Calculations on GaMe3 adsorbed on bare WC(0001), ending in W (molecular adsorption, coverage 1.14 nm⁻²) with rev-vdW-DF2 (remark: at best metastable, as a reacted form is lower in r2SCAN+rVV10) yield a shortest bond from adsorbate Ga to surface W of 2.73 Å.